Simulation summary

orthorhombic NiCu in Cmmm; PBE (remark: doubtful); D(E) averaged from about 0.2 eV below to about 0.2 eV above E_F: 0.911 states/eV per atom
tetragonal IrPt₃ in P4/mmm; WC; D(E) averaged from about 0.2 eV below to about 0.2 eV above E_F: 1.633 states/eV per atom
orthorhombic TaSi₂CGe₂ in Imm2; optB86b-vdW; D(E) averaged from about 0.2 eV below to about 0.2 eV above E_F: 0.325 states/eV per atom
tetragonal Fe₃Co₂Mn in P4/mmm; PBE; D(E) averaged from about 0.2 eV below to about 0.2 eV above E_F: 0.823 states/eV per atom; near-E_F spin polarization: 16.21 %; maximum site-projected spin moment: 2.814 μB
hexagonal ThRh₂ in P6₃/mmc, at 4.5 GPa; r²SCAN+SOC; D(E) averaged from about 0.2 eV below to about 0.2 eV above E_F: 0.240 states/eV per atom
trigonal Hg₃SeTe₂ in P3̄m1; PBEsol (remark: doubtful); D(E) averaged from about 0.2 eV below to about 0.2 eV above E_F: 0.469 states/eV per atom
tetragonal Pb₂FeNbO₆ in P4/mmm; LDA (VWN); D(E) averaged from about 0.2 eV below to about 0.2 eV above E_F: 0.320 states/eV per atom; near-E_F spin polarization: -44.55 %; maximum site-projected spin moment: 3.129 μB; vs measured: PbFe0.5Nb0.5O3 (alloy, rhombohedral perovskite, R3): ordered moment = 2.55 μB (polycrystal, for Fe, 4.2 K, neutron diffraction)
trigonal NbW₂C₂N in P3m1, +3% biaxial strain in the (0001) plane; PBE; D(E) averaged from about 0.2 eV below to about 0.2 eV above E_F: 0.248 states/eV per atom
trigonal CdSiCS in P3m1; BLYP; D(E) averaged from about 0.2 eV below to about 0.2 eV above E_F: 0.426 states/eV per atom; Fermi-surface average of v_F: 2.837 10⁵ m/s
NiAs-type MnSb; PBE; D(E) averaged from about 0.2 eV below to about 0.2 eV above E_F: 0.612 states/eV per atom; near-E_F spin polarization: -7.95 %; maximum site-projected spin moment: 3.125 μB; vs measured: ordered moment = 3.3 μB (powder, for Mn, 293 K, form factor extrapolated to H = 0, neutron diffraction)
trigonal In₂AlP₃ in P3̄m1; PBE; D(E) averaged from about 0.2 eV below to about 0.2 eV above E_F: 0.480 states/eV per atom
hexagonal Be₃La₂Sb₄ in P6̄m2; PBEsol+SOC; D(E) averaged from about 0.2 eV below to about 0.2 eV above E_F: 0.297 states/eV per atom